With PBEsol, we obtain for ordered CdTe0.75S0.25 (space group Pm-3m) an E_f of -0.27 eV/atom.
Calculations on a two-dimensional crystal of SnPt2S2Te3Se with r2SCAN (remark: doubtful) yield an electron affinity (EA) of 4.19 eV.
Calculations on a (111) film of Ir2P (about 10 Å thick, with Co for the outermost Ir) with PBE yield a mean NN distance of 2.369 Å, a thickness between the outermost atoms of 7.375 Å and a shortest interatomic distance between a substituted site and the remainder of the film of 2.337 Å.
Calculations on TiMn2Sn (space group Ama2) with MACE-MPA-0 (machine-learned potential) yield a lowest zone-centre optic mode frequency (negative when imaginary) of 50.35 cm^-1.
With PBEsol+U, we obtain for the (100) facet of TiSnO4 (space group I-4m2) (film 5.8 angstroms in thickness) (remark: doubtful: it includes the strain energy of another functional's geometry) a γ_surf of 0.87 J/m2.
With PBE, we obtain for the (110) surface of ScYN2 (space group P4/mmm) (7.1 Å film) a γ_surf of 0.96 J/m2.
With PBE, we obtain for Al replacing Sn (AlSn) in Ti6BSn2 (space group P-62m) (1-in-6 replacement) a density of electronic states g(E) within roughly 0.4 eV on either side of the Fermi level of 0.884 states/eV per atom.
With r2SCAN+D3(BJ), we obtain for a two-dimensional crystal of ordered SnS1.5Se0.5 (space group C2/m) (1-layer slab) a mean NN distance of 2.587 Å, a thickness between the outermost atoms of 3.261 Å, a unit-cell parameter a of 3.701 Å and a b-axis lattice constant of 12.79 Å.
With PW91, we obtain for the (0001) facet of Li2MnO2 (space group P-3m1) (film 15.7 angstroms in thickness) a largest single-site spin moment (m_max) of 4.519 Bohr magnetons.
Calculations on a film with its surfaces parallel to the (010) planes of AgAl3 (~12 Å thick ({110} of the parent cubic lattice), outermost Ag replaced by Co) with r2SCAN+rVV10 (remark: doubtful) yield a density of electronic states g(E) within roughly 0.2 eV on either side of the Fermi level of 0.487 states/eV per atom.
With PBE+D3, we obtain for ordered Sn0.75Si0.25O2 (space group P2) (remark: doubtful: it includes the strain energy of another functional's geometry) a formation energy referenced to the Pbcn phases of SnO2 and SiO2 of 63.66 meV per atom.
Calculations on ordered LiZnAs0.75P0.25 (space group P-43m) with PBE yield a density of 4.382 g/cm^3, a mean NN distance of 2.536 Å, a unit-cell parameter a of 5.911 Å, an average distance from As to its 8 nearest neighbors of 2.571 Å and an average distance from P to its 8 nearest neighbors of 2.526 Å.